Calculated properties

At the rev-vdW-DF2 level, an ordered monolayer of the alcohol C8H18O (R-OH → RO* + H*, R = octyl, H* on a surface anion) on bare wurtzite ZnO(10-10) (3.98 molecules per nm², 2 per cell) (remark: protons moved, so the layer isn't quite the equation's product) shows a gauche defect count of the molecular tails of 0 per cell, a mean number of surface anchoring bonds of 1 per molecule and an avg. bond length, adsorbate O to substrate Zn of 1.98 Å.
At the r2SCAN on HSE06 geometries level, the Sb(Sn)–Zn(Sn) center in rutile tin(IV) oxide [P42/mnm] (charge +1, spin 1, about C1 symmetry, nucleus: Sn with 6 O at 2.00 to 2.16 Å, 2.16 Å from the atom with the most spin, mean of 2 alike) (remark: the isotropic part lacks core polarization) shows a ¹¹⁹Sn isotropic hyperfine parameter of 78.4 MHz and a ¹¹⁹Sn dipolar hyperfine coupling T (A∥ = a_iso + 2T) of 3.05 MHz.
According to DD-PBE0 on HSE06 geometries, Si-site vanadium in sinoite (disilicon dinitride oxide) (charge 0, spin 1/2, about C1 symmetry, nucleus: Si with 1 O at 1.62 Å and 3 N at 1.71 to 1.73 Å, 3.16 Å from the atom with the most spin) (remark: the isotropic part lacks core polarization) has a ²⁹Si isotropic hyperfine coupling constant of -21.3 MHz and an A_dip(²⁹Si) (A∥ = A_iso + 2A_dip) of -1.51 MHz.
According to DFT-r2SCAN, vacancy-assisted Ti migration in orthorhombic rhodium monosilicide (RhSi) [Pnma] (on Rh's site, paired with a vacancy of Rh, axes b < a < c) has a net atomic charge of Ti from Bader analysis, lowest-energy state of 1.40 e, a magnetic moment of Ti in the lowest-energy state of 0 μ_B, a relaxation volume in the lowest-energy state of -0.2 Å3, a closest Ti-Si contact in the lowest-energy structure of 2.50 Å and a closest Ti-Rh contact in the lowest-energy structure of 2.66 Å.
According to LC-ωPBE-D3(BJ)/SMD//B3LYP-D4, the formation of HCl and SiH3(OGeH3) from HOCl and SiH3(GeH3) in aqueous solution (undissociated molecules at 1 mol/L in pure water, no explicit solvent) (remark: checked against only a few measurements) has a reaction free energy at 25 °C of -339.6 kJ mol⁻¹.
At the PBEsol on HSE06 geometries level, the Zr(La)–v(O) center in hexagonal lanthanum sesquioxide [P-3m1] (charge 0, spin 1/2, on the O site with 4 La at a mean 2.39 Å, about Cs symmetry, nucleus: La with 7 O at 2.37 to 2.77 Å, 5.04 Å from the atom with the most spin) (remark: this charge is never the stable one) shows a spin-up minus spin-down electron count in the atom's Voronoi cell of 0.040 electrons.
According to rev-vdW-DF2, the reaction Ru(CH3)Cp(CO)2(g) + 23/4 NH3(g) → Ru(s) + 23/4 HCN(g) + 2 CO(g) + 37/4 H2(g) + 1/4 CH4(g) (remark: this method missed its lab check, putting depositions too far uphill) has a reaction energy from total electronic energies of 13.42 eV, a Δ_rG at 200 °C, p_i = 1 bar for every gas of 4.45 eV, a Δ_rG at 300 °C, p_i = 1 bar for every gas of 3.05 eV and a Δ_rG at 400 °C, p_i = 1 bar for every gas of 1.62 eV.
According to LAK on r2SCAN geometries, an In atom (bonded to 6 O; 3.84 Å from the defect) at interstitial H (charge +1; as a hydroxyl; nearest metals Ga at 2.4 Å, Zn at 2.5 Å, Ga at 3.2 Å, Ga at 3.3 Å and In at 3.4 Å) in amorphous InGaZnO4 (cooled at 270 K/ps) (remark: such values missed their lab check, which had only other elements; a learned potential made the glass) has a ¹¹⁵In NMR quadrupolar coupling parameter C_Q of -178 MHz.